formula  case  method  remark  adsorption energy E_ads of the reactant (negative = exothermic) [eV]  reaction energy with reactants and products at infinite separation [eV]  ΔE (separated reactants → adsorbed products, before desorption) [eV]  desorption energy of the gas-phase product [eV]
α-cristobalite SiO2(101) with 4.9 single silanols per nm²  reaction O-Si(SiCl3)Cl2* + OH → O-Si(SiCl3)Cl(OH)* + Cl (ligand's substitution by a radical; following O-H* + Si2Cl6 → O-Si(SiCl3)Cl2* + HCl; the grafted Si is bonded to one O of the surface; SiCl3 = trichlorosilyl), 1.63 nm² cell  HSE06-D3(BJ)//r2SCAN+rVV10 with a CCSD(T) cluster correction  not checked against measurements  -0.02  -0.89  -0.94  0.06